First-principles data

ωB97M-V/SMD//B3LYP-D4 gives Si-O bond scission in Si(CH3)2(OH)-OSi(OH)3 (low-k SiCOH cluster model) by aqueous HF2⁻ in the presence of NH4⁺ (extra explicit H2O: 3, etchant: 1 mol/L, preassociated, mechanism: associative) (remark: this method missed its lab check) an activation free energy at 25 °C (largest rise from the reactants or any earlier minimum) of 68.5 kJ/mol and a log10 k (Eyring, per bond, k in s⁻¹, 25 °C, 1 M preassociated etchant) of 0.8.

ωB97M-V/C-PCM//B3LYP-D4 gives the aqueous oxidation of the Si-Si bond of Si(OH)2-Si on an edge of a ten-atom cage cut from silicon and capped with H, as on a (100) face (a cluster model of silicon) by H2SO5 (3 further explicit waters, etchant at 1 mol/L, its parts already together, multistep oxidation) (remark: this method missed its lab check) an activation free energy at 25 °C (largest rise from the reactants or any earlier minimum) of 86.5 kJ/mol and a log10 k (Eyring, per bond, k in s⁻¹, 25 °C, 1 M preassociated etchant) of -2.4.

r2SCAN-D4/SMD//B3LYP-D4 predicts that Si–N bond cleavage in the silicon oxynitride cluster model Si(OSiH3)2(NH2)-NHSiH3 by H2F3⁻ in aqueous solution (3 extra explicit H2O, [etchant] = 1 M, second alternative to the lowest path found, associative) (remark: this method missed its lab check; ωB97M-V's Si-N barriers are far below those from measured etch rates) has an activation free energy at 25 °C (largest rise from the reactants or any earlier minimum) of 44.3 kJ/mol.

r2SCAN-D4/SMD//B3LYP-D4 gives the aqueous-phase oxidation of Ga(OH)2(H2O)-PH2 (a model cluster for GaP) with H2O2 at the Ga-P bond (no further explicit waters, etchant at 1 mol/L, an alternative to the lowest path found, multistep oxidation) (remark: this method missed its lab check; the metal has fewer neighbors than in many solids, so may react far more easily than its film; the metal may hold too few waters; ωB97M-V's barriers on metals are below measured ones) an activation free energy at 25 °C (largest rise from the reactants or any earlier minimum) of 69.3 kJ/mol.

ωB97M-V/C-PCM//B3LYP-D4 predicts that the wet-etch step in which HCl in water breaks the Hf-O bond of the HfO2 cluster model Hf(OH)F2-OHf(OH)3 (3 extra explicit H2O, [preassociated etchant] = 1 M, via initial coordination of the entering group to the metal) (remark: this method missed its lab check; the metal has fewer neighbors than in many solids, so may react far more easily than its film; the metal may hold too few waters; ωB97M-V's barriers on metals are below measured ones; forms with a further bridge, which can be much lower, were left out) has an activation free energy at 25 °C (largest rise from the reactants or any earlier minimum) of 75.0 kJ/mol and a log10 k (Eyring, per bond, k in s⁻¹, 25 °C, 1 M preassociated etchant) of -0.3.

PBE0-D3(BJ)/SMD//B3LYP-D4 predicts that the aqueous cleavage of the Ge-O bond of Ge(SiH3)3-OH (a cluster model of SiGe) by F⁻ (3 further explicit waters, etchant at 1 mol/L, an alternative to the lowest path found, associative path) (remark: this method missed its lab check; rough, as a constrained structure stands in for a saddle) has an activation free energy at 25 °C (largest rise from the reactants or any earlier minimum) of 83.5 kJ/mol.

ωB97M-V/C-PCM//B3LYP-D4 predicts that Sn–N bond cleavage in Sn(OH)3-NHSn(OH)3 (a cluster model of an oxidized tin nitride surface) by HF in aqueous solution (3 additional explicit waters, etchant concentration 1 mol/L, via initial coordination of the entering group to the metal) (remark: this method missed its lab check; the metal has fewer neighbors than in many solids, so may react far more easily than its film; the metal may hold too few waters; ωB97M-V's barriers on metals are below measured ones; forms with a further bridge, which can be much lower, were left out) has an activation free energy at 25 °C (largest rise from the reactants or any earlier minimum) of 69.3 kJ/mol and a log10 of the Eyring rate constant per bond (s⁻¹) at 25 °C and 1 M etchant of 0.7.

ωB97M-V/SMD//B3LYP-D4 gives the aqueous Si-H bond oxidation of an edge SiH-H on a Si₁₀ cluster model of H-terminated Si(100), by H2O2 (with NH3) (nonconcerted oxidation, 3 additional explicit H₂O, 1 M preformed etchant complex) (remark: this method missed its lab check; probably too high, as this functional overestimates saddles with a long O-O bond) an activation free energy at 25 °C (largest rise from the reactants or any earlier minimum) of 108.8 kJ/mol and a log10 k (Eyring, per bond, k in s⁻¹, 25 °C, 1 M preassociated etchant) of -6.3.

ωB97M-V/SMD//B3LYP-D4 gives the cleavage of the Si–O bond of Si(OH)3-OH by F⁻ in water (2 additional explicit water molecules, 1 M etchant, associative mechanism) (remark: this method missed its lab check) an activation free energy at 25 °C (largest rise from the reactants or any earlier minimum) of 64.7 kJ/mol, a log10 of the Eyring rate constant per bond (s⁻¹) at 25 °C and 1 M etchant of 1.5 and an Eyring log(k2/M⁻¹ s⁻¹) per bond at 25 °C and infinite dilution of 1.9.

PBE0-D3(BJ)/SMD//B3LYP-D4 predicts that Si-Ge bond breaking by H2O in the water-solvated Si(GeH3)(OH)2-GeH3 cluster model of SiGe (2 additional explicit water molecules, pure water, associative mechanism) (remark: this method missed its lab check; ωB97M-V's barriers for Ge and SiGe are far above those from measured etch rates) has an activation free energy at 25 °C (largest rise from the reactants or any earlier minimum) of 73.8 kJ/mol and a decadic logarithm of the Eyring–Polanyi rate per bond in s⁻¹ at 25 °C in neat water of -0.1.

PBE0-D3(BJ)/SMD//B3LYP-D4 gives Si–Si bond cleavage in the silicon cluster model SiH3-SiH3 by HF in water (4 additional explicit water molecules, 1 M etchant, associative mechanism) (remark: this method missed its lab check; a structure keeps a stray imaginary mode) an activation free energy at 25 °C (largest rise from the reactants or any earlier minimum) of 104.4 kJ/mol and a log10 of the Eyring rate constant per bond (s⁻¹) at 25 °C and 1 M etchant of -5.5.

r2SCAN-D4/SMD//B3LYP-D4 predicts that the wet-etch scission of the Si-O bond in the silicon oxynitride cluster Si(NH2)(OH)2-OSiH3 by HF plus HCl (with 3 extra waters treated explicitly, 1 mol L⁻¹ preassembled etchant, via an associative path other than the lowest path identified) (remark: this method missed its lab check; rough, as a constrained structure stands in for a saddle) has an activation free energy at 25 °C (largest rise from the reactants or any earlier minimum) of 42.2 kJ/mol.

ωB97M-V/SMD//B3LYP-D4 gives aqueous-phase Si–N bond breaking by HF in silicon nitride modeled by the Si(NH2)3-NH2 cluster (no additional explicit waters, 1 M etchant, associative pathway) (remark: this method missed its lab check; ωB97M-V's Si-N barriers are far below those from measured etch rates) an activation free energy at 25 °C (largest rise from the reactants or any earlier minimum) of 32.2 kJ/mol and a log10 of the Eyring rate constant per bond (s⁻¹) at 25 °C and 1 M etchant of 7.2.

LC-ωPBE-D3(BJ)/SMD//B3LYP-D4 predicts that HF-induced Si–Si bond scission in the silicon model cluster Si(SiH3)(OH)2–SiH3 in the aqueous phase (6 additional explicit water molecules, 1 M etchant, associative mechanism) (remark: this method missed its lab check; rough, as its top isn't a saddle) has an activation free energy at 25 °C (largest rise from the reactants or any earlier minimum) of 88.5 kJ/mol and a log10 of the Eyring rate constant per bond (s⁻¹) at 25 °C and 1 M etchant of -2.7.

ωB97M-V/SMD//B3LYP-D4 predicts that the aqueous-phase oxidation of SiH2(GeH3)-GeH3 (a model cluster for SiGe) with Cl2 at the Si-Ge bond (single-step oxidation in 1 M etchant, 3 extra water molecules treated explicitly) (remark: this method missed its lab check; ωB97M-V's barriers for Ge and SiGe are far above those from measured etch rates) has an activation free energy at 25 °C (largest rise from the reactants or any earlier minimum) of 106.9 kJ/mol, a log10 of the Eyring rate constant per bond (s⁻¹) at 25 °C and 1 M etchant of -5.9 and an Eyring log(k2/M⁻¹ s⁻¹) per bond at 25 °C and infinite dilution of -5.9.

LC-ωPBE-D3(BJ)/SMD//B3LYP-D4 predicts that the wet-etch step in which HF in water breaks the Hf-O bond of the HfO2 cluster model Hf(OH)3-OHf(OH)3 (explicit solvation by 3 extra H2O, etchant conc. 1 M, alternate mechanism to the lowest found, via initial addition of the new ligand to the metal) (remark: this method missed its lab check; the metal has fewer neighbors than in many solids, so may react far more easily than its film; the metal may hold too few waters; ωB97M-V's barriers on metals are below measured ones; forms with a further bridge, which can be much lower, were left out) has an activation free energy at 25 °C (largest rise from the reactants or any earlier minimum) of 57.1 kJ/mol.